First-principles data

Calculations on Sn2SbTe2 (space group Pmn2_1, #31) with r2SCAN+rVV10 yield a formation energy per atom of -0.2 eV per atom.
Calculations on MgIn (space group P4/mmm, #123) with GGA-PBEsol yield a formation energy per atom of -0.1 eV per atom.
Calculations on Mg2HfN2 (space group R-3m, #166) with r2SCAN+rVV10 yield a formation energy per atom of -1.3 eV per atom.
With r²SCAN, we obtain for Mg2Si5O12 (space group C222) a formation energy per atom of -3.0 eV per atom.
With r²SCAN, we obtain for Cs2Sn2Te3 (space group I2_13, #199) a formation energy per atom of -0.7 eV per atom.
Calculations on zirconium nitride fluoride (space group Pmmn, #59) with r²SCAN yield a formation energy per atom of -2.8 eV per atom.
Calculations on antimony thiophosphate (space group C2, #5) with r2SCAN+rVV10 yield a formation energy per atom of -0.3 eV per atom.
With GGA-PBEsol, we obtain for Re3OsN (space group P6_3mc, #186) a formation energy per atom of -0.1 eV per atom.
With r²SCAN, we obtain for Sc4MgRu5 (space group P4/mmm) a formation energy per atom of -0.4 eV per atom.
Calculations on calcium metaborate (space group P6_3, #173) with LDA yield a formation energy per atom of -3.1 eV per atom. When CaB2O4 (orthorhombic) is measured, the formation enthalpy is -2077 kJ/mol (298 K).
With r2SCAN+U, we obtain for MnTiGeO5 (space group Pnma, #62) a formation energy per atom of -2.5 eV per atom.
Calculations on BeGe4O9 (space group P21/m) with r²SCAN yield a formation energy per atom of -2.0 eV per atom.